Calculated properties

When triclinic CaZrPbO₅ [P1̄] (uniaxial strain ε = +1.2% along [100]) is calculated with r2SCAN+rVV10, the theoretical smallest direct gap is 2.120 eV.